Simulation summary

nitrided SiO2 on (001) silicon, Si atom (bonded to 4 O at 1.60 to 1.62 Å; 5.7 Å into the amorphous SiO2 from the interface) in a stack by HSE06 ΔSCF (remark: atoms' shifts narrowly missed their lab check; one small model of the interface; the frozen core made Si's shifts 12% too large in test molecules; includes this model's interface dipole) → Si 2p CLS vs. mean BE inside the Si 4.12 eV